DFT results

Compound  Symmetry  System  Method  Remark  Result
Co2Ni3Si10  Immm  +2.4% equibiaxial strain in (001), other strain components zero  MACE-MPA-0 (machine-learned potential)  -  energy difference ΔE with respect to the unstrained lattice 17.43 meV/atom; average in-plane stress (tensile positive) 8.057 GPa
A15 V3Au  Pm-3n  +1.5% biaxial strain in the (111) plane  r2SCAN  doubtful  energy difference ΔE with respect to the unstrained lattice 4.747 meV/atom
Sr2ScTaO6  P4/mmm  uniaxial strain ε = +1.5% along [001]  PBEsol  -  energy difference ΔE with respect to the unstrained lattice 2.306 meV/atom; uniaxial normal stress (compression negative) 3.965 GPa
face-centered cubic Ag  -  +1.5% equibiaxial strain in (111), other strain components zero  EAM (force field)  -  energy difference ΔE with respect to the unstrained lattice 5.546 meV/atom; average in-plane stress (tensile positive) 3.316 GPa
Cu2CdGeSe2Te2  C2  -0.8% biaxial strain in the (010) plane  GAM  -  energy difference ΔE with respect to the unstrained lattice 0.706 meV/atom; average in-plane stress (tensile positive) -0.420 GPa
RuGa2  Fddd  -0.5% biaxial strain in the (001) plane  r2SCAN  -  energy difference ΔE with respect to the unstrained lattice 0.813 meV/atom; average in-plane stress (tensile positive) -1.575 GPa
LaPd4Al3  C2/m  +2% equibiaxial strain in (0001), other strain components zero  r2SCAN  doubtful  energy difference ΔE with respect to the unstrained lattice 12.06 meV/atom
Li2AgAsSeS3  Cm  biaxial ε∥ = +2.4%, (100) plane  PBEsol  -  energy difference ΔE with respect to the unstrained lattice 4.687 meV/atom; average in-plane stress (tensile positive) 1.526 GPa